Simulation summary

At the DFT (PBEsol) level, TiO₂ (anatase, 8 f.u.) with Ti partially replaced by 1 Ga and 1 Ta (stress-free P4̄2m cell, most stable atomic arrangement found, axes from the ideal anatase lattice (a ≤ b), evaluated for a single domain at 0 K with strain clamped) (remark: the same calculation in r2SCAN+rVV10 missed its lab check) shows a mean static permittivity of 42.2, a static permittivity along a of 51.2, a static permittivity along b of 51.2 and a static permittivity along c of 24.1.
According to HSE06 hybrid DFT, polar orthorhombic (Pca21) Hf0.25Zr0.75O2 with Y on 12.5% of the cation sites and compensating vacancies on 3.12% of the O sites (stress-free, one quasi-random Zr21Hf7Y4O62 cell) (remark: a more distorted form of the stress-free polar phase is lower) has a mean static permittivity (at fixed strain) of 24.5, a static permittivity along the long axis a (at fixed strain) of 21.1, a static permittivity along b (at fixed strain) of 24.0 and a static permittivity along the polar axis c (at fixed strain) of 28.3.
According to DFT (PBEsol), monoclinic (P21/c) Hf0.5Zr0.5O2 with Si on 6.25% of the cation sites (clamped to the polar phase's (111) plane at +3% biaxial strain, in its own lowest orientation, one quasi-random Hf15Zr15Si2O64 cell) (remark: not checked against measurements) has a mean static permittivity (at fixed strain) of 20.8, a static permittivity normal to the film (at fixed strain, with its long axis at about 55° to the film's normal, its twofold axis at about 55° to the film's normal and the normal within its obtuse angle) of 20.6, a mean optical permittivity of 5.16, a lowest principal static permittivity (at fixed strain) of 16.8, a middle principal static permittivity (at fixed strain) of 22.0 and a highest principal static permittivity (at fixed strain) of 23.6.
At the DFT (PBEsol) level, perovskite (SrTiO₃)_4 containing 1 Sr-site La and 1 Ti-site Al (lowest arrangement found, (111) film at 0% biaxial strain, space group P1, pseudocubic axes a ≤ b ≤ c, single domain at 0 K and fixed strain) (remark: the same calculation in r2SCAN+rVV10 missed its lab check; functionals disagree on how polar it is; for one orientation of the dopants; the cell is polar, so this may be a frozen ferroelectric's response; omits the quantum motion that keeps real SrTiO3 non-polar) shows a mean static permittivity of 114, a static permittivity normal to the film of 101, a static permittivity along a of 107, a static permittivity along b of 168 and a static permittivity along c of 66.0.
At the HSE06 hybrid DFT level, t-HfO₂:Nd (P42/nmc) with 6.25% Nd on the cation sublattice and 1.56% charge-compensating V_O on the O sublattice (zero external stress, random alloy modelled by one Hf₃₀Nd₂O₆₃ SQS) (remark: the same calculation in r2SCAN+rVV10 missed its lab check; the tetragonal cell is distorted, and is tetragonal only on average) shows a mean static permittivity (at fixed strain) of 37.7, a lowest principal static permittivity (at fixed strain) of 23.7, a middle principal static permittivity (at fixed strain) of 33.0 and a highest principal static permittivity (at fixed strain) of 56.6.
According to HSE06 hybrid DFT, dual cation-doped m-HfO₂ (P21/c) with Gd on 6.25% and Sc on 6.25% of cation sites and charge-compensating vacancies on 3.12% of O sites (zero external stress, random alloy modelled by one Hf₂₈Gd₂Sc₂O₆₂ SQS) has a mean static permittivity (at fixed strain) of 16.8, a lowest principal static permittivity (at fixed strain) of 14.6, a middle principal static permittivity (at fixed strain) of 17.3 and a highest principal static permittivity (at fixed strain) of 18.5.
According to DFT-LDA, monoclinic (P21/c) HfO2 with Ce on 12.5% of the cation sites, with the dopants filling adjacent cation planes in turn, normal to the polar phase's c axis (stress-free, Hf28Ce4O64 cell) has a mean static permittivity (at fixed strain) of 19.2, a lowest principal static permittivity (at fixed strain) of 16.1, a middle principal static permittivity (at fixed strain) of 19.8 and a highest principal static permittivity (at fixed strain) of 21.7.
According to DFT-LDA, tetragonal (P42/nmc) ZrO2 with Si on 6.25% of the cation sites (clamped to the polar phase's (111) plane at +3% biaxial strain, in its own lowest orientation, one quasi-random Zr30Si2O64 cell) (remark: the same calculation in r2SCAN+rVV10 missed its lab check; the tetragonal cell is distorted, and is tetragonal only on average) has a mean static permittivity (at fixed strain) of 28.8, a static permittivity normal to the film (at fixed strain, with its fourfold axis at about 55° to the film's normal) of 22.6, a lowest principal static permittivity (at fixed strain) of 21.1, a middle principal static permittivity (at fixed strain) of 27.2 and a highest principal static permittivity (at fixed strain) of 38.2.
At the DFT-LDA level, anatase TiO₂:Pb,F (1 Pb replacing Ti, 2 F replacing O, 8-formula-unit cell) (stress-free P4̄2m cell, most stable atomic arrangement found, axes from the ideal anatase lattice (a ≤ b), evaluated for a single domain at 0 K with strain clamped) (remark: the same calculation in r2SCAN+rVV10 missed its lab check) shows a mean static permittivity of 36.3, a static permittivity along a of 42.1, a static permittivity along b of 42.1 and a static permittivity along c of 24.8.
According to r²SCAN+rVV10, polar o-Hf₀.₅Zr₀.₅O₂ with 12.5% of the cations replaced by Y and 3.12% of the O sites left vacant as compensation ((111) film, equibiaxial strain 0%, one SQS realization, cell contents Hf₁₄Zr₁₄Y₄O₆₂) (remark: not checked against measurements) has a mean static permittivity (at fixed strain) of 24.3, a static permittivity normal to the film (at fixed strain) of 23.9, a mean optical permittivity of 4.73, a static permittivity along the long axis a (at fixed strain) of 20.5, a static permittivity along b (at fixed strain) of 24.3 and a static permittivity along the polar axis c (at fixed strain) of 28.2.
At the DFT (PBEsol) level, SrTiO₃ in its perovskite form ((110) film at -2% biaxial strain, space group Imm2, pseudocubic axes a ≤ b, single domain at 0 K and fixed strain) (remark: the same calculation in r2SCAN+rVV10 missed its lab check; functionals disagree over twofold along one direction; functionals disagree on whether it's polar; the cell is polar, so this may be a frozen ferroelectric's response; omits the quantum motion that keeps real SrTiO3 non-polar) shows a mean static permittivity of 330, a static permittivity normal to the film of 339, a static permittivity along a of 437, a static permittivity along b of 414 and a static permittivity along c of 139.
At the r2SCAN meta-GGA level, O-deficient, Cd-doped monoclinic ZrO₂ (P21/c), 9.38% of cation sites holding Cd and 4.69% of O sites empty for charge neutrality (zero external stress, random alloy modelled by one Zr₂₉Cd₃O₆₁ SQS) shows a mean static permittivity (at fixed strain) of 20.4, a lowest principal static permittivity (at fixed strain) of 17.9, a middle principal static permittivity (at fixed strain) of 21.0 and a highest principal static permittivity (at fixed strain) of 22.4.
At the r²SCAN+rVV10 level, Al-doped monoclinic HfO₂ (P21/c) with 6.25% of cation sites doped, charge-compensating O vacancies on 1.56% of O sites and uncompensated O vacancies on a further 1.56% (zero external stress, random alloy modelled by one Hf₃₀Al₂O₆₂ SQS) (remark: not checked against measurements) shows a mean static permittivity (at fixed strain) of 17.1, a mean optical permittivity of 4.62, a lowest principal static permittivity (at fixed strain) of 14.4, a middle principal static permittivity (at fixed strain) of 17.6 and a highest principal static permittivity (at fixed strain) of 19.3.
According to r²SCAN+rVV10, polar o-Hf₀.₅Zr₀.₅O₂ with 12.5% of the cations replaced by Gd and 3.12% of the O sites left vacant as compensation ((001) film, equibiaxial strain 0%, one SQS realization, cell contents Hf₁₄Zr₁₄Gd₄O₆₂) (remark: not checked against measurements) has a mean static permittivity (at fixed strain) of 24.0, a static permittivity normal to the film (at fixed strain) of 27.2, a mean optical permittivity of 4.76, a static permittivity along the long axis a (at fixed strain) of 20.6, a static permittivity along b (at fixed strain) of 24.1 and a static permittivity along the polar axis c (at fixed strain) of 27.2.
According to r²SCAN+rVV10, O-deficient, La-doped monoclinic HfO₂ (P21/c), 6.25% of cation sites holding La and 1.56% of O sites empty for charge neutrality (in-plane lattice fixed to the polar phase's (111) plane at +2% biaxial strain, most stable orientation of this phase, one Hf₃₀La₂O₆₃ special quasirandom structure) (remark: not checked against measurements) has a mean static permittivity (at fixed strain) of 19.1, a static permittivity normal to the film (at fixed strain, with its long axis at about 55° to the film's normal, its twofold axis at about 55° to the film's normal and the normal within its obtuse angle) of 19.8, a mean optical permittivity of 4.70, a lowest principal static permittivity (at fixed strain) of 16.4, a middle principal static permittivity (at fixed strain) of 19.8 and a highest principal static permittivity (at fixed strain) of 21.1.
At the r²SCAN+rVV10 level, t-HfO₂:Mg (P42/nmc) with 6.25% Mg on the cation sublattice and 3.12% charge-compensating V_O on the O sublattice (in-plane lattice fixed to the polar phase's (111) plane at 0% biaxial strain, most stable orientation of this phase, one Hf₃₀Mg₂O₆₂ special quasirandom structure) (remark: this method missed its lab check; the tetragonal cell is distorted, and is tetragonal only on average) shows a mean static permittivity (at fixed strain) of 35.5, a static permittivity normal to the film (at fixed strain, with its fourfold axis at about 55° to the film's normal) of 36.0, a lowest principal static permittivity (at fixed strain) of 19.1, a middle principal static permittivity (at fixed strain) of 33.1 and a highest principal static permittivity (at fixed strain) of 54.3.
At the DFT-LDA level, cerium-doped tetragonal-phase ZrO₂ (P42/nmc), doping level 6.25% of cation sites (in-plane lattice fixed to the polar phase's (111) plane at -2% biaxial strain, most stable orientation of this phase, one Zr₃₀Ce₂O₆₄ special quasirandom structure) (remark: the same calculation in r2SCAN+rVV10 missed its lab check; functionals disagree widely) shows a mean static permittivity (at fixed strain) of 37.9, a static permittivity normal to the film (at fixed strain, with its fourfold axis at about 55° to the film's normal) of 47.2, a lowest principal static permittivity (at fixed strain) of 21.9, a middle principal static permittivity (at fixed strain) of 35.3 and a highest principal static permittivity (at fixed strain) of 56.5.
At the DFT-LDA level, tetragonal Hf₀.₅Zr₀.₅O₂ in P42/nmc with Y at 3.12% and Ga at 3.12% of the cation sites and O vacancies at 1.56% of the O sites for charge neutrality (zero external stress, random alloy modelled by one Hf₁₅Zr₁₅YGaO₆₃ SQS) (remark: the same calculation in r2SCAN+rVV10 missed its lab check; linear only in small fields) shows a mean static permittivity (at fixed strain) of 39.7, a lowest principal static permittivity (at fixed strain) of 20.7, a middle principal static permittivity (at fixed strain) of 48.6 and a highest principal static permittivity (at fixed strain) of 49.8.
According to r²SCAN+rVV10 with PBEsol's Born charges and ε∞, rutile TiO₂ with 2 Ti replaced by Al and 1 oxygen vacancy in a supercell of 16 formula units (P1 configuration, lowest in energy of those found, (101) film with biaxial strain η = +1%, ideal rutile setting, single domain at T = 0 K and constant strain) (remark: this method missed its lab check; the rutile cell can't hold a distortion that may lower it; functionals disagree over twofold along one direction; for one orientation of the dopants; the cell is polar, so this may be a frozen ferroelectric's response; undoped rutile TiO2 comes out much too soft) has a mean static permittivity of 199, a static permittivity normal to the film of 296, a static permittivity along a of 109, a static permittivity along b of 113 and a static permittivity along c of 376.
According to r2SCAN meta-GGA, polar orthorhombic (Pca21) Hf0.5Zr0.5O2 with La on 6.25% of the cation sites and compensating vacancies on 1.56% of the O sites ((001) film at 0% biaxial strain, one quasi-random Hf15Zr15La2O63 cell) (remark: not checked against measurements) has a mean static permittivity (at fixed strain) of 24.7, a static permittivity normal to the film (at fixed strain) of 26.4, a mean optical permittivity of 4.83, a static permittivity along the long axis a (at fixed strain) of 21.7, a static permittivity along b (at fixed strain) of 25.9 and a static permittivity along the polar axis c (at fixed strain) of 26.4.
According to DFT-LDA, monoclinic HfO₂, space group P21/c, with Zr substituted on 75% of the cation sublattice (zero external stress, random alloy modelled by one Zr₂₄Hf₈O₆₄ SQS) has a mean static permittivity (at fixed strain) of 19.0, a lowest principal static permittivity (at fixed strain) of 15.5, a middle principal static permittivity (at fixed strain) of 19.7 and a highest principal static permittivity (at fixed strain) of 21.7.
According to DFT (PBEsol), rutile-type TiO₂ with 2 substitutional Ba on the Ti sublattice and 2 vacancies on the O sublattice per 8-formula-unit cell (lowest arrangement found, stress-free, space group Ima2, the ideal rutile cell's axes a ≤ b, single domain at 0 K and fixed strain) (remark: the same calculation in r2SCAN+rVV10 missed its lab check; the rutile cell is probably only metastable; the rutile cell is partly reconstructed; functionals give different space groups; undoped rutile TiO2 comes out much too soft) has a mean static permittivity of 17.9, a static permittivity along a of 16.5, a static permittivity along b of 16.5 and a static permittivity along c of 20.9.
At the r²SCAN+rVV10 with PBEsol's Born charges and ε∞ level, anatase-type TiO₂ with Sn occupying 6 of the Ti sites in 8 formula units (one SQS realization, zero-stress geometry, symmetry C2/m, undistorted anatase axes a ≤ b, monodomain at 0 K with strain held fixed) (remark: this method missed its lab check) shows a mean static permittivity of 13.2, a static permittivity along a of 13.8, a static permittivity along b of 14.6 and a static permittivity along c of 11.1.
At the r²SCAN+rVV10 level, Al+Ta co-substituted ZrO₂ with the tetragonal P42/nmc structure (cation-site fractions: 12.5% Al, 12.5% Ta) (zero external stress, random alloy modelled by one Zr₂₄Al₄Ta₄O₆₄ SQS) (remark: this method missed its lab check; the tetragonal cell is distorted, and is tetragonal only on average; the cell is held, and may deform if free) shows a mean static permittivity (at fixed strain) of 41.9, a lowest principal static permittivity (at fixed strain) of 19.3, a middle principal static permittivity (at fixed strain) of 46.2 and a highest principal static permittivity (at fixed strain) of 60.3.
At the DFT (PBEsol) level, tetragonal Hf₀.₅Zr₀.₅O₂ in P42/nmc with Al at 12.5% and Ti at 6.25% of the cation sites and O vacancies at 3.12% of the O sites for charge neutrality (zero external stress, random alloy modelled by one Hf₁₃Zr₁₃Al₄Ti₂O₆₂ SQS) (remark: the same calculation in r2SCAN+rVV10 missed its lab check; the tetragonal cell is distorted, and is tetragonal only on average) shows a mean static permittivity (at fixed strain) of 43.8, a lowest principal static permittivity (at fixed strain) of 20.6, a middle principal static permittivity (at fixed strain) of 40.7 and a highest principal static permittivity (at fixed strain) of 70.1.
At the r²SCAN+rVV10 level, polar orthorhombic (Pca21) HfO2 with Si on 3.12% of the cation sites and uncompensated vacancies on 1.56% of the O sites (stress-free, one quasi-random Hf31SiO63 cell) (remark: not checked against measurements) shows a mean static permittivity (at fixed strain) of 21.5, a mean optical permittivity of 4.87, a static permittivity along the long axis a (at fixed strain) of 18.9, a static permittivity along b (at fixed strain) of 23.5 and a static permittivity along the polar axis c (at fixed strain) of 22.0.
According to r²SCAN+rVV10 with PBEsol's Born charges and ε∞, rutile TiO₂ with 1 Ti replaced by Zn and 2 by Sb in a supercell of 8 formula units (most stable configuration found, fully relaxed cell, orthorhombic Imm2, parent rutile axes with a ≤ b, monodomain, constant strain, T = 0 K) (remark: this method missed its lab check; functionals disagree over twofold along one direction; the cell is polar, so this may be a frozen ferroelectric's response; undoped rutile TiO2 comes out much too soft) has a mean static permittivity of 106, a static permittivity along a of 142, a static permittivity along b of 142 and a static permittivity along c of 33.7.
At the HSE06 hybrid DFT level, cation–anion co-doped tetragonal HfO₂ (P42/nmc) with Sc on 6.25% of cation sites and F on 3.12% of anion sites (zero external stress, random alloy modelled by one Hf₃₀Sc₂O₆₂F₂ SQS) (remark: the same calculation in r2SCAN+rVV10 missed its lab check) shows a mean static permittivity (at fixed strain) of 68.6, a lowest principal static permittivity (at fixed strain) of 18.0, a middle principal static permittivity (at fixed strain) of 57.8 and a highest principal static permittivity (at fixed strain) of 129.9.
According to HSE06 hybrid DFT, tetragonal (P42/nmc) HfO2 with Sc on 12.5% of the cation sites and Nb on 12.5% of the cation sites (stress-free, one quasi-random Hf24Sc4Nb4O64 cell) (remark: the same calculation in r2SCAN+rVV10 missed its lab check; the tetragonal cell is distorted, and is tetragonal only on average) has a mean static permittivity (at fixed strain) of 48.8, a lowest principal static permittivity (at fixed strain) of 17.9, a middle principal static permittivity (at fixed strain) of 59.0 and a highest principal static permittivity (at fixed strain) of 69.6.
At the DFT (PBEsol) level, rutile TiO₂ with 1 Ti replaced by Al and 1 by Ta in a supercell of 16 formula units (lowest arrangement found, stress-free, space group Fmmm, the ideal rutile cell's axes a ≤ b, single domain at 0 K and fixed strain) (remark: the same calculation in r2SCAN+rVV10 missed its lab check; functionals disagree over twofold along one direction; undoped rutile TiO2 comes out much too soft) shows a mean static permittivity of 423, a static permittivity along a of 348, a static permittivity along b of 348 and a static permittivity along c of 570.
At the DFT-LDA level, an anatase-based superlattice with TiO₂ and GeO₂ layers parallel to the (001) plane (3 and 1 cation planes in turn, stress-free, space group P-4m2, the ideal anatase cell's axes a ≤ b, single domain at 0 K and fixed strain) (remark: the same calculation in r2SCAN+rVV10 missed its lab check) shows a mean static permittivity of 26.5, a static permittivity normal to the layers of 17.4, a static permittivity along a of 31.0, a static permittivity along b of 31.0 and a static permittivity along c of 17.4.
According to r²SCAN+rVV10, Sc- and Nb-codoped o-Hf₀.₅Zr₀.₅O₂ (Pca2₁), Sc at 12.5% and Nb at 12.5% of the cation sublattice (zero external stress, random alloy modelled by one Hf₁₂Zr₁₂Sc₄Nb₄O₆₄ SQS) has a mean static permittivity (at fixed strain) of 24.7, a static permittivity along the long axis a (at fixed strain) of 21.7, a static permittivity along b (at fixed strain) of 26.6 and a static permittivity along the polar axis c (at fixed strain) of 25.8.